According to PBEsol, the (110) surface plane of MnInScSe₃ (space group Cmcm, orthorhombic) (slab thickness = 3.7 Å) (remark: not the ground state) has a mean distance to the nearest neighbour of 2.484 Å, a distance between the film's outermost nuclei of 2.734 Å and a shortest distance between two atoms of 2.365 Å. According to PBEsol, a slab model of the (10-10) surface of VMoC₂ (≈10 Å thick, C → Si substitution at the outermost C sites) has a mean distance to the nearest neighbour of 2.108 Å, a height between the outermost atoms of 10.32 Å and a distance from a replaced site to the nearest atom of the rest of the film of 2.515 Å. At the PBEsol level, the (010) surface plane of Sn₂Ag₄Ba₃ (space group C2/m, monoclinic) (slab thickness = 4.8 Å) shows a mean distance to the nearest neighbour of 2.875 Å, a distance between the film's outermost nuclei of 2.776 Å and a shortest distance between two atoms of 2.647 Å. According to HSE06, the (100) surface plane of ScGeTaO₆ (space group P4₂nm, tetragonal) (slab thickness = 4.6 Å) has a mean distance to the nearest neighbour of 1.827 Å, a distance between the film's outermost nuclei of 4.476 Å and a shortest distance between two atoms of 1.742 Å. At the r2SCAN level, the (100) surface of AuAsTe (space group C2/m) (11.5 Å film) shows a mean distance to the nearest neighbour of 2.523 Å, a distance between the film's outermost nuclei of 10.35 Å and a shortest distance between two atoms of 2.440 Å. At the PBEsol level, the (11-20) surface of CoNiCu2 (space group R-3m) (3.7 Å film) shows a mean distance to the nearest neighbour of 2.345 Å, a distance between the film's outermost nuclei of 2.427 Å and a shortest distance between two atoms of 2.135 Å. At the PBEsol level, a slab model of the (101) surface of AuTa (approximately 12 Å thick, {111} in cubic notation, with vanadium replacing the outermost tantalum) shows a mean distance to the nearest neighbour of 2.758 Å, a height between the outermost atoms of 9.340 Å and a distance from a replaced site to the nearest atom of the rest of the film of 2.666 Å. According to r2SCAN, the (010) surface of Sc2WBiO8 (space group Cmmm) (3.4 Å film) has a mean distance to the nearest neighbour of 1.993 Å, a distance between the film's outermost nuclei of 2.570 Å and a shortest distance between two atoms of 1.894 Å. According to r2SCAN, the (10-10) surface plane of Sc₂SiTe (space group R-3m, rhombohedral) (slab thickness = 3.4 Å) has a mean distance to the nearest neighbour of 2.660 Å, a distance between the film's outermost nuclei of 5.387 Å and a shortest distance between two atoms of 2.489 Å. According to r2SCAN, the (100) surface plane of Sn₃PdBa (space group I4mm, tetragonal) (slab thickness = 7.3 Å) has a mean distance to the nearest neighbour of 2.867 Å, a distance between the film's outermost nuclei of 5.119 Å and a shortest distance between two atoms of 2.590 Å. At the PBEsol level, a slab model of the (100) surface of Sc₃SiN (~9 Å thick, indexed on the ordered crystal's axes, outermost Sc replaced by Lu) shows a mean distance to the nearest neighbour of 2.287 Å, a height between the outermost atoms of 8.668 Å and a distance from a replaced site to the nearest atom of the rest of the film of 2.130 Å. According to HSE06, the (010) surface of TlHfSe2Cl (space group P21/m) (11.3 Å film) has a mean distance to the nearest neighbour of 2.577 Å, a distance between the film's outermost nuclei of 12.50 Å and a shortest distance between two atoms of 2.341 Å.